Calculations on nickel substituting for cobalt (Ni_Co) in PtCoRuTa (Pmmm) (site fraction 1/8) with DFT (PBEsol) yield a cell length a of 3.727 Å, a b of 3.759 Å, a c-axis lattice parameter of 3.927 Å, a mean distance between the dopant and its 12 nearest neighbours of 2.699 Å and a lattice volume change on a per-atom basis of 0.113 %. Calculations on Pd₇Te (Fm-3m) with DFT (r2SCAN) yield a cell length a of 7.947 Å. Calculations on mercury substituting for zinc (Hg_Zn) in ZnAg₂SiO₄ (Pc) (site fraction 1/4) with hybrid DFT (HSE06) yield a cell length a of 5.527 Å, a b of 5.621 Å, a c-axis lattice parameter of 8.864 Å, a mean distance between the dopant and its 4 nearest neighbours of 2.211 Å and a lattice volume change on a per-atom basis of 2.607 %. Calculations on Ru₂W₂NbTa₃ (Pmm2) with DFT (r2SCAN) yield a cell length a of 3.191 Å, a b of 6.384 Å and a c-axis lattice parameter of 6.395 Å. With DFT (r2SCAN), we obtain for PdMoTi₂ (P4/mmm) a cell length a of 3.165 Å and a c-axis lattice parameter of 6.239 Å. Calculations on Hg₃Cd₂Se₂S₃ (Cm) with DFT (PBEsol) yield a cell length a of 7.302 Å, a b of 4.225 Å, a c-axis lattice parameter of 17.41 Å, a density of 6.748 g/cm^3, a mean nearest-neighbour (NN) spacing of 2.557 Å and an avg. distance from S to its 4 NNs of 2.554 Å. With DFT (r2SCAN), we obtain for Sn₂Sc₆Ge (P31m) a cell length a of 7.734 Å and a c-axis lattice parameter of 3.930 Å. With DFT (r2SCAN), we obtain for rubidium substituting for cesium (Rb_Cs) in RuCs₂Cl₆ (Fm-3m) (site fraction 1/8) a cell length a of 10.28 Å, a mean distance between the dopant and its 12 nearest neighbours of 3.606 Å and a lattice volume change on a per-atom basis of -0.219 %. With DFT (r2SCAN), we obtain for S substituting for Se in Sc3Bi2Se (C2/m) (1 in 6) a cell length a of 7.122 Å, a b of 12.30 Å, a c-axis lattice parameter of 7.156 Å, a mean distance between the dopant and its 6 nearest neighbours of 2.724 Å and a lattice volume change on a per-atom basis of -0.728 %. Calculations on W substituting for Mo in V2MoSe6 (P-1) (1 in 4) with r2SCAN+D3(BJ) yield a cell length a of 3.313 Å, a b of 7.418 Å, a c-axis lattice parameter of 8.120 Å, a mean distance between the dopant and its 6 nearest neighbours of 2.549 Å and a lattice volume change on a per-atom basis of 0.126 %. Calculations on sulfur substituting for selenium (S_Se) in AlCuSeTe (I2₁2₁2₁) (site fraction 1/8) with DFT (r2SCAN) yield a cell length a of 5.815 Å, a b of 5.821 Å, a c-axis lattice parameter of 11.45 Å, a mean distance between the dopant and its 4 nearest neighbours of 2.325 Å and a lattice volume change on a per-atom basis of -0.937 %. With DFT (r2SCAN), we obtain for lead substituting for indium (Pb_In) (site 2 of 2) in AlIn₂Sc₃N₆ (Amm2) (25% Pb substitution) a cell length a of 4.528 Å, a b of 4.566 Å, a c-axis lattice parameter of 13.60 Å, a mean distance between the dopant and its 6 nearest neighbours of 2.349 Å and a lattice volume change on a per-atom basis of 2.751 %. With DFT (PBEsol), we obtain for aluminum substituting for nickel (Al_Ni) (site 1 of 2) in Ni₃GeS₄ (I-42m) (site fraction 1/12) a cell length a of 5.081 Å, a c-axis lattice parameter of 10.27 Å, a mean distance between the dopant and its 4 nearest neighbours of 2.287 Å and a lattice volume change on a per-atom basis of 1.490 %. Calculations on CaSbF₆ (R-3) with DFT (PBEsol) yield a cell length a of 6.018 Å, a c-axis lattice parameter of 14.83 Å, a density of 2.953 g/cm^3, a mean nearest-neighbour (NN) spacing of 2.065 Å and a separation of the closest pair of atoms of 2.039 Å. Calculations on Ag₃RbBr₆ (P1) with DFT (r2SCAN) yield a cell length a of 7.299 Å, a b of 7.304 Å and a c-axis lattice parameter of 7.357 Å. Calculations on manganese substituting for silver (Mn_Ag) in Sn₂AgScSe₄ (P2/m) (site fraction 1/4) with DFT (r2SCAN) yield a cell length a of 7.059 Å, a b of 4.066 Å, a c-axis lattice parameter of 7.206 Å, a mean distance between the dopant and its 6 nearest neighbours of 2.749 Å and a lattice volume change on a per-atom basis of -0.237 %. Calculations on iron substituting for hafnium (Fe_Hf) in NiPt₂Hf (P4/mmm) (site fraction 1/8) with DFT (r2SCAN) yield a cell length a of 3.923 Å, a c-axis lattice parameter of 3.857 Å, a mean distance between the dopant and its 12 nearest neighbours of 2.727 Å and a lattice volume change on a per-atom basis of -1.240 %. With DFT (r2SCAN), we obtain for scandium substituting for zirconium (Sc_Zr) in CuAgZr (P-6m2) (site fraction 1/12) a cell length a of 4.531 Å, a c-axis lattice parameter of 2.849 Å, a mean distance between the dopant and its 14 nearest neighbours of 2.963 Å and a lattice volume change on a per-atom basis of 0.229 %. Calculations on Ni2CuAl5 (P2) with DFT (r2SCAN) yield a cell length a of 4.548 Å, a b of 5.203 Å, a c-axis lattice parameter of 4.625 Å, a density of 4.989 g/cm^3, a mean nearest-neighbour (NN) spacing of 2.516 Å and an avg. distance from Cu to its 12 NNs of 2.639 Å. With DFT (r2SCAN), we obtain for silicon substituting for aluminum (Si_Al) (next to 6 Al, 2 Nb and 4 Ti) in Al₅NbTi₄ (Cm) (site fraction 1/15) a cell length a of 17.39 Å, a b of 2.899 Å, a c-axis lattice parameter of 6.656 Å, a mean distance between the dopant and its 12 nearest neighbours of 2.820 Å and a lattice volume change on a per-atom basis of -0.688 %. With DFT (r2SCAN), we obtain for Zn substituting for Al (site 1 of 3) in Ga3Al3P5Sb (P3m1) (1 in 9) a cell length a of 3.907 Å, a c-axis lattice parameter of 19.60 Å, a mean distance between the dopant and its 4 nearest neighbours of 2.439 Å and a lattice volume change on a per-atom basis of -0.565 %. Calculations on S substituting for As (site 3 of 4) in Ga6Al2As7Sb (Pmm2) (1 in 14) with DFT (r2SCAN) yield a cell length a of 8.083 Å, a b of 8.165 Å, a c-axis lattice parameter of 5.724 Å, a mean distance between the dopant and its 4 nearest neighbours of 2.488 Å and a lattice volume change on a per-atom basis of 0.473 %. Calculations on SnPd₅Se₂ (I4/mmm) with r2SCAN+D3(BJ) yield a cell length a of 3.977 Å, a c-axis lattice parameter of 18.05 Å, a density of 9.411 g/cm^3, a mean nearest-neighbour (NN) spacing of 2.574 Å and a mean layer spacing of 9.024 Å. Calculations on titanium substituting for indium (Ti_In) (site 8 of 8) in In₈As₅Sb₃ (Pm) (site fraction 1/16) with DFT (r2SCAN) yield a cell length a of 6.258 Å, a b of 4.433 Å, a c-axis lattice parameter of 17.70 Å, a mean distance between the dopant and its 4 nearest neighbours of 2.598 Å and a lattice volume change on a per-atom basis of -0.743 %. With r2SCAN+D3(BJ), we obtain for nitrogen substituting for sulfur (N_S) (site 2 of 7) in SnPt₃SeS₇ (P1) (site fraction 1/28) a cell length a of 3.581 Å, a b of 6.191 Å, a c-axis lattice parameter of 11.36 Å, a mean distance between the dopant and its 3 nearest neighbours of 2.110 Å and a lattice volume change on a per-atom basis of -1.062 %. Calculations on zirconium substituting for niobium (Zr_Nb) (site 2 of 2) in Al₂Nb₂Ti₃C₃ (R3m) (25% Zr substitution) with DFT (r2SCAN) yield a cell length a of 3.106 Å, a c-axis lattice parameter of 49.09 Å, a mean distance between the dopant and its 3 nearest neighbours of 2.260 Å and a lattice volume change on a per-atom basis of 2.037 %. Calculations on AlMn₅Ta₄ (P4/mmm) with DFT (r2SCAN) yield a cell length a of 3.055 Å and a c-axis lattice parameter of 14.86 Å. Calculations on aluminum substituting for platinum (Al_Pt) (site 2 of 4) in SnZn₂Pt₉ (P4/mmm) (site fraction 1/18) with DFT (r2SCAN) yield a cell length a of 3.923 Å, a c-axis lattice parameter of 11.88 Å, a mean distance between the dopant and its 12 nearest neighbours of 2.751 Å and a lattice volume change on a per-atom basis of -0.349 %. With DFT (r2SCAN), we obtain for GaAuPd₂Sc₄ (R-3m) a cell length a of 4.704 Å, a c-axis lattice parameter of 23.21 Å, a density of 7.385 g/cm^3, a mean nearest-neighbour (NN) spacing of 2.833 Å and a separation of the closest pair of atoms of 2.783 Å. Calculations on defect chalcopyrite Al₂HgS₄ with DFT (r2SCAN) yield a cell length a of 5.581 Å and a c-axis lattice parameter of 10.23 Å. When it is measured, a = 5.488, c = 10.26 Å (defect chalcopyrite, 298 K). With DFT (r2SCAN), we obtain for manganese substituting for iridium (Mn_Ir) in IrLa₂Ge₃ (Fmmm) (site fraction 1/4) a cell length a of 8.586 Å, a b of 8.756 Å, a c-axis lattice parameter of 14.79 Å, a mean distance between the dopant and its 3 nearest neighbours of 2.439 Å and a lattice volume change on a per-atom basis of 0.614 %. Calculations on a (001) surface slab of AgYS₂ (approximately 12 Å thick, indexed in the unit cell of the ordered structure) with DFT (PBEsol) yield a cell length a of 6.416 Å, a mean nearest-neighbour (NN) spacing of 2.588 Å and a vertical distance between the top and bottom atoms of 10.46 Å.